DFT results

orthorhombic titanium orthosilicate (TiSiO4) (space group No. 65), (100)-oriented surface, 9.5 Å film | PBE | γ_surf 0.70 J/m²
tungsten disilicide (WSi2), slab model of the (101) surface, about 9 Å thick | PBE | density of states N(E) averaged over approximately EF ± 0.2 eV 0.441 states/eV per atom
rhombohedral ordered Sc0.5In0.5N (space group No. 166), Ti incorporated on the In sublattice, under +1.6% of biaxial strain in the (0001) plane ({111} on the underlying cubic axes), 7.69% Ti | PBEsol | calculated widest band gap in the vicinity of the Fermi level 1.407 eV | calculated energy gap between occupied and unoccupied states 0.000 eV
rhombohedral C3GeSn4 (space group No. 160), neutral interstitial C, 32-atom cell, from the pure elements | PET-MAD-S 1.6 (machine-learned potential) | defect formation energy 2.88 eV
Si2CGe (space group Pmn21) | GFN1-xTB (tight binding) | density of states N(E) averaged over approximately EF ± 0.4 eV 0.107 states/eV per atom
rhombohedral ordered GaP0.5As0.5 (space group No. 160), Si incorporated on the P sublattice (site 1 of 2), 25% Si | PBEsol | calculated energy gap between occupied and unoccupied states 0.000 eV
cubic Co4Nb4PbSn3 (space group No. 215), Al incorporated on the Sn sublattice, 1 in 6 | MACE-MPA-0 (machine-learned potential) | substitution energy 0.20 eV
tetragonal AgAs2CoSr (space group No. 129), (100)-oriented surface, 8.7 Å film | PBE | density of states N(E) averaged over approximately EF ± 0.2 eV 0.688 states/eV per atom
tetragonal AlNaSi (space group No. 129), (100)-oriented surface, 12.3 Å film | PBE+D3(BJ) | WF 3.53 eV
monoclinic Cu2NbTi (space group No. 10), (100)-oriented surface, 9.6 Å film | r2SCAN | WF 3.77 eV
rhombohedral ordered Ga0.2Al0.8Sb (space group No. 160) | PBEsol (remark: without LO-TO splitting) | highest optical phonon frequency at Γ 326 cm⁻¹
GaSb3Se4Te2, freestanding sheet | r2SCAN+D3(BJ) (remark: doubtful) | IP 5.05 eV
rhombohedral iron(III) oxide (Fe2O3) (space group No. 167), (0001)-oriented surface, 8.9 Å film | PBE+U | total magnetic moment per atom 1.99 Bohr magnetons per atom
orthorhombic ordered Ga0.6Al0.4As (space group No. 44), (100)-oriented surface, 6.1 Å film | PBE | average nearest-neighbor distance 2.478 angstrom | extent of the slab's atomic coordinates along the surface normal 4.560 angstrom | minimum interatomic distance 2.454 angstrom
orthorhombic CsO6Rb5 (space group No. 44) | PBEsol | bulk modulus B 28 GPa
orthorhombic Al2N4ScY (space group No. 65) | TPSS | electron effective mass 0.25 m₀
rhombohedral ordered Hg0.5Zn0.5Te (space group No. 160), (11-20)-oriented surface, 8.9 Å film | RPBE | E_vac − E_CBM 3.76 eV
WO2, (100) film, about 10 Å thick, with Se for the outermost O | PBE | density of states N(E) averaged over approximately EF ± 0.2 eV 0.447 states/eV per atom
MgGeSi2O6 (space group R3), sheet, 1 layer | HSE06@PBE (remark: doubtful) | E_vac − E_CBM 0.82 eV
wurtzite aluminum nitride (space group No. 186), (10-10)-oriented surface, 8.1 Å film | rVV10 | IP 5.81 eV; vs lab value: AlN (P63mc): ionisation energy 9.5 eV (air-exposed epitaxial film, unchanged after sputter and anneal, synchrotron ARUPS)
hexagonal Co2Fe (space group No. 187), (11-20)-oriented surface, 6.1 Å film | r2SCAN | WF 4.31 eV
ε-dititanium nitride, (001)-oriented surface, 6.0 Å film | r2SCAN+rVV10 | calculated band gap 0.00 eV
orthorhombic Ge2Si4VW2 (space group No. 69) | PBE | bulk modulus B 190 GPa
L12 FeNi3 (space group No. 221), (111)-oriented surface, 10.2 Å film | PBE | γ_surf 2.00 J/m²